Calculated properties

## CH3N(CH)CH2CH(CH3)O* on Ni(111)
RPBE//rev-vdW-DF2 results
remark: the same calculation in rev-vdW-DF2 missed its lab check
formation energy relative to CH4(g), NH3(g), H2O(g) and H2(g): 6.85 eV

## EtCp adsorbed on Ru(0001)
RPBE//rev-vdW-DF2 results
remark: the same calculation in rev-vdW-DF2 missed its lab check
E_form using CH4 gas and H2 gas as references: 7.30 eV

## HCO adsorbed on Si-terminated IrSi(011) (axes b < a < c)
RPBE//rev-vdW-DF2 results
remark: the same calculation in rev-vdW-DF2 missed its lab check
formation energy w.r.t. CH4(g) + H2O(g) + H2(g): 1.57 eV

## MoO(N(CH3)2) on Mo(110)
r2SCAN+rVV10//rev-vdW-DF2 results
remark: the same calculation in rev-vdW-DF2 missed its lab check
E_f [Mo(s)/CH4(g)/NH3(g)/H2O(g)/H2(g) references]: 0.01 eV

## Al(CH3)2Cl2 on Al-terminated θ-CuAl2(001)
rev-vdW-DF2 results
remark: this method missed its lab check; some starts fell apart, so it may be short-lived
formation energy relative to Al(s), CH4(g), HCl(g) and H2(g): -2.82 eV

## CCH2CHC* on Ir(211)
optB88-vdW//rev-vdW-DF2 results
remark: the same calculation in rev-vdW-DF2 missed its lab check
E_form using CH4 gas and H2 gas as references: 3.36 eV

## fluorine substituting for oxygen in amorphous indium gallium zinc oxide (In:Ga:Zn = 1:1:2), O site, original bond lengths Ga–O 1.90 Å, Zn–O 2.08 and 2.25 Å, In–O 2.09 Å, E_F at the CBM, referenced to ½F2 and ½O2
r2SCAN results
remark: a learned potential made the glass; not checked against measurements; one site in one model; the ion has left its site, so it's more like an interstitial near a neutral vacancy; includes a lasting rearrangement of the glass
formation energy in charge state -1: 0.16 eV

## interstitial F in amorphous InGaZnO4 of low density (5.53 g/cm³), at a site where it rests at charge -1 as a fluoride ion, with F bonded to Zn at 2.01 Å, In at 2.06 Å, Fermi level at the conduction band minimum, against ½F2
HISS results
remark: a learned potential made the glass; not checked against measurements; one site in one model
formation energy in charge state -1: -4.53 eV

## oxygen vacancy (V_O) close to the interface between amorphous HfO2 and amorphous InGa3Zn2O8, a-InGa3Zn2O8 side, 4.1 Å from interface 1, local coordination 1 Ga + 2 In, Fermi level at the valence band maximum of a-InGa3Zn2O8, O2 molecule reference
r2SCAN results
remark: one site in one model; not checked against measurements
defect formation energy in charge state +1: 1.94 eV
defect formation energy in charge state 0: 3.79 eV

## cyclo-C(CH3)N(CH3)SiHN(CH3)_ads at the Co(0001) surface
optB88-vdW//rev-vdW-DF2 results
remark: the same calculation in rev-vdW-DF2 missed its lab check
formation energy relative to CH4(g), NH3(g), SiH4(g) and H2(g): 2.23 eV

## Rh(C2H5)(CO)2* on Rh(111)
RPBE//rev-vdW-DF2 results
remark: the same calculation in rev-vdW-DF2 missed its lab check
formation energy relative to Rh(s), CH4(g), H2O(g) and H2(g): 4.94 eV

## Ti(CH3CH(CH3)OH)(CH3CH(CH3)O)N adsorbed on N/Ti-terminated TiN(100)
rev-vdW-DF2 results
remark: this method missed its lab check
E_f [Ti(s)/CH4(g)/H2O(g)/NH3(g)/H2(g) references]: 1.21 eV

## adsorbed CH3C(CH2)NCH on Si-terminated CoSi2(111)
r2SCAN+rVV10//rev-vdW-DF2 results
remark: the same calculation in rev-vdW-DF2 missed its lab check
formation energy w.r.t. CH4(g) + NH3(g) + H2(g): 4.60 eV

## CHCHCHCC adsorbed on Ni/Si-terminated NiSi(111)
optB88-vdW//rev-vdW-DF2 results
remark: the same calculation in rev-vdW-DF2 missed its lab check
E_form using CH4 gas and H2 gas as references: 6.00 eV

## acac adsorbed on Al/Ni-terminated NiAl(110) precovered with 12.8 Al per nm², 0.94 nm² cell, acac: acetylacetonate
RPBE//rev-vdW-DF2 results
remark: the same calculation in rev-vdW-DF2 missed its lab check on clean surfaces; the surface itself rearranges
formation energy w.r.t. CH4(g) + H2O(g) + H2(g): 5.44 eV
change in E_ads with respect to the pristine surface (positive = less strongly bound): -0.38 eV

## Ga vacancy near the interface of Al2O3 on GaN(0001), 4.2 Å into the GaN from interface 2, the N face, (000-1), of GaN against Al2O3, at a site bonded to 4 N, Fermi level at the VBM of GaN, against α-Ga
HISS results
remark: one site in one model; the defect moves or rebonds away from this site; not converged with the cell's size; an unsure charge correction; a hybrid's energy for a metal is a doubtful reference; not checked against measurements
defect formation energy in charge state +4: 3.66 eV

## interstitial O in amorphous In-Ga-O with an In/Ga atomic ratio of 1/5, at a site where it rests at charge 0 as a peroxide ion, with O bonded to Ga at 1.85 Å, Ga at 2.34 Å, and O bonded to Ga at 1.96 Å, In at 2.18 Å, Fermi level at the conduction band minimum, against ½O2
r2SCAN results
remark: a learned potential made the glass; not checked against measurements, and a related check on crystals missed; one site in one model; includes a lasting rearrangement of the glass
formation energy in charge state -2: -1.71 eV

## Si on C's site near the interface of SiO2 on the polar faces of 4H-SiC, 5.8 Å into the 4H-SiC from interface 2, the C face, (000-1), of 4H-SiC against SiO2, at a site bonded to 4 Si, Fermi level at the VBM of 4H-SiC, against Si and graphite
HSE06 results
remark: one site in one model; not checked against measurements
defect formation energy in charge state +2: 4.11 eV
defect formation energy in charge state +1: 3.87 eV
defect formation energy in charge state 0: 4.20 eV

## interstitial F in amorphous In-Zn oxide (In:Zn = 1:2), at a site where it rests at charge -1 as a fluoride ion, with F bonded to Zn at 2.19 Å, In at 2.29 Å, Zn at 2.37 Å, In at 2.50 Å, In at 2.56 Å, Fermi level at the conduction band minimum, against ½F2
HISS results
remark: a learned potential made the glass; not checked against measurements; one site in one model
formation energy in charge state -1: -3.39 eV

## interstitial Cl in amorphous Ga-Zn-O with an Ga/Zn atomic ratio of 1/2, site where it relaxes to chloride at q = -1, with a Cl–Ga bond of 2.44 Å and a Cl–Zn bond of 2.77 Å, Fermi level at the CBM, referenced to ½Cl2
DD-PBE0 results
remark: a learned potential made the glass; not checked against measurements; one site in one model
formation energy in charge state -1: -1.92 eV

## V_Ge center in the near-interface region of SiO2-on-Si0.75Ge0.25(001) with Si0.75Ge0.25 strained in plane to Si, 7.7 Å into the Si0.75Ge0.25 from interface 1, at a site bonded to 1 Ge + 3 Si, Fermi level at the VBM of Si0.75Ge0.25, against Ge
HSE06 results
remark: one site in one model; not converged with the cell's size; not checked against measurements
defect formation energy in charge state -1: 4.19 eV
defect formation energy in charge state -2: 4.84 eV

## fluorine substituting for oxygen in amorphous indium gallium zinc oxide (In:Ga:Zn = 1:2:1), O position with an original first shell of Ga at 1.84 Å, Zn at 1.92 Å and In at 2.10 Å, E_C − E_F = 0, w.r.t. ½F2 and ½O2
HSE06 (relaxed in HSE06) results
remark: a learned potential made the glass; not checked against measurements; one site in one model
formation energy in charge state +1: -0.46 eV
formation energy in charge state -1: 0.36 eV

## oxygen interstitial (O_i) in a-In-Ga-Zn-O with In:Ga:Zn = 2:1:1, at a site where it rests at charge 0 as a peroxide ion, with O bonded to In at 2.25 Å, In at 2.38 Å, In at 2.43 Å, and O bonded to In at 2.27 Å, Ga at 2.34 Å, In at 2.47 Å, Fermi level at the conduction band minimum, against ½O2
HSE06 (relaxed in HSE06) results
remark: a learned potential made the glass; not checked against measurements, and a related check on crystals missed; one site in one model
formation energy in charge state 0: 0.73 eV

## Mo(HN(CH3)2)(NH2) adsorbed on Mo/N-terminated β-Mo2N(001)
optB88-vdW//rev-vdW-DF2 results
remark: the same calculation in rev-vdW-DF2 missed its lab check
formation energy relative to Mo(s), CH4(g), NH3(g) and H2(g): 0.63 eV